DFT results

| formula | space group | system | theory | remark | surface energy [J/m²] | lab value |
|---|---|---|---|---|---|---|
| Mg2Zn2S3Se | P3m1 | (11-20) surface, 9.9 Å film | DFT-PBEsol | - | 0.5 | - |
| TiVC2(110) | P4/mmm | 12.6 Å film | SevenNet-l3i5 (machine-learned potential) | - | 1.6 | - |
| PdNiBi2(10-10) | P-3m1 | 7.4 Å film | PET-OMat-S (machine-learned potential) | - | 0.7 | - |
| Ag5Cl3Br2(100) | Immm | 3.9 Å film | DFT-PBEsol | - | 0.2 | - |
| PtNiAl2(110) | Pmmm | 6.4 Å film | DFT-PBEsol | doubtful: it includes the strain energy of another functional's geometry | 1.7 | - |
| HfTiSi4(010) | Amm2 | 3.6 Å film | DFT-PBEsol | doubtful: it includes the strain energy of another functional's geometry | 2.3 | - |
| wurtzite aluminum nitride(10-10) | - | 13.5 Å film | SevenNet-0 (machine-learned potential) | - | 2.1 | - |
| rutile (titanium dioxide) | - | (001) slab, 7.4 Å film | TPSS | doubtful: it includes the strain energy of another functional's geometry | 1.7 | TiO2 (rutile, P42/mnm): mean surface energy 2.2 J/m² (surface enthalpy) |